DFT results

crystal	space group	case	theory	remark	result
Pca2_1 HfO₂ (111) slab in vacuum (5 cation layers)	-	polar axis along c, under -1.5% biaxial strain, clean surfaces	r²SCAN+rVV10	not checked against measurements; the k-mesh can miss a band edge	ionization energy (IE) of the surface toward which the polarization points 4.96 eV; IP on the negative side of the polarization 7.42 eV; electron affinity of the positive polar surface 2.12 eV; EA (negative polar face) 4.57 eV; calculated band gap E_g (counting any surface states) 2.84 eV
diamond cubic Si	Fd-3m	Sn on Si's site next to interstitial N, charge -1, Cs symmetry, local vibrational mode: the 3rd highest of 3, mostly of atoms other than the defect's N	HSE06 at r²SCAN's lattice	-	harmonic frequency calculated in the 64-atom host supercell with one k-point 559 cm-1
F2 adsorbed on fluorinated monoclinic ZrO2(-111), with 18.0 F per nm²	-	coverage 0.75 per nm², intact	RPBE-D3//r²SCAN+rVV10	not checked against measurements; the surface is metastable, as it has a lower form; at best metastable, as a reacted form is lower in r2SCAN+rVV10	electronic adsorption energy ΔE_ads, exothermic negative -0.04 eV
ZrF₄(100) in the β phase	-	ligand transfer F* + AlCl3 → Cl* + AlFCl2, which hands Cl to a top Zr atom (originally bonded to 6 F), in-plane supercell area: 1.54 nm2	ωB97M-V//r²SCAN+rVV10	not checked against measurements	reactant adsorption energy before reaction (negative means binding) -1.75 eV; ΔE_rxn (separated reactants → separated products) 0.04 eV; reaction energy with products still adsorbed, relative to the separated reactants -1.85 eV; desorption energy (E_des) of the gas-phase product 1.89 eV
surface reaction SiH₃CH₃_ads → CH₃_ads + SiH₃_ads at the Ni/Si-terminated (111) surface of NiSi	-	-	r²SCAN+rVV10//rev-vdW-DF2	not checked against measurements	reaction energy with each species adsorbed separately -1.39 eV
clean Cu(111)	-	C atom (bonded to 3 H and C) of intact adsorbed EtSH, adsorbed at a surface density of 1.14 × 10¹⁴ per cm²	RPBE ΔSCF on r²SCAN+rVV10 geometries	not checked against measurements; the hole is probably overscreened in this small cell	core-level C 1s binding-energy shift (relative to C bonded to 3 H and C in gaseous EtSH, after adding the adsorbate-free surface's work function) -1.09 eV
InGaZnO₄	P2/m	N–Li defect pair (N_O–Li_Zn), cation-ordered structure, lowest-energy configuration for each charge state	DD-r²SCAN	not checked against measurements	trace of the relaxation volume tensor for q = +3, E_F at the VBM 12.8 Å3; trace of the relaxation volume tensor for q = +3, E_F at the CBM 23.9 Å3
gas-phase reaction Ru(cyclo[CHCHCHCHN])(EtCp) + Si(OH)(OSiH3)3 → Ru(EtCp)(OH) + Si(OSiH3)3(cyclo[NCHCHCHCH])	-	second reactant: a molecular model of a lone silanol; surface modeled: silica	PBE0-D3(BJ)//ωB97X-D3(BJ)	not checked against measurements; the saddle lies below the separated products	activation enthalpy ΔH‡ at 298 K for the singlet pathway from isolated reactants 62.7 kJ mol⁻¹
reaction Ru(acac)3(g) + 12 O2(g) → Ru(s) + 15 CO2(g) + 21/2 H2(g)	-	acac: acetylacetonate	r²SCAN+rVV10//rev-vdW-DF2	this method missed its lab check, putting depositions too far uphill	reaction energy without zero-point or thermal corrections -43.67 eV; Gibbs free energy change at 200 °C for gaseous reactants and products each at 1 bar -52.59 eV; Gibbs free energy change at 300 °C for gaseous reactants and products each at 1 bar -54.07 eV; Gibbs free energy change at 400 °C for gaseous reactants and products each at 1 bar -55.59 eV
α-quartz SiO2	P3221	P on O's site, net spin 0 μB at charge +5 and 1 μB at charge +4	DD-r²SCAN	it has rearranged away from the named sites; an unsure charge correction; one vibration describes it poorly; such barriers missed their lab check, and real ones can be far lower	classical activation energy for hole capture at charge +4, from the CC diagram 0.27 eV; Marcus barrier height for hole trapping at the defect with charge +4 0.00 eV
elementary step SiCl₂CH₃* → SiClCH₃* + Cl* on Si-terminated MoSi₂(10-11) (hexagonal phase)	-	-	r²SCAN+rVV10//rev-vdW-DF2	not checked against measurements	reaction energy with each species adsorbed separately -0.78 eV
a-In–Ga–Zn–O with cation ratio In:Ga:Zn = 1:3:2	-	Ga atom (bonded to 4 O; 3.22 Å from the defect) at an O vacancy holding one H (charge +1; as H on metal; the missing O was bonded to 1 In, 1 Ga and 2 Zn; nearest metals Ga at 1.8 Å, Zn at 1.9 Å, In at 2.4 Å, Zn at 2.6 Å and Ga at 3.6 Å)	LAK on r²SCAN geometries	such values missed their lab check; a learned potential made the glass	⁷¹Ga quadrupole coupling constant (C_Q) 14.8 MHz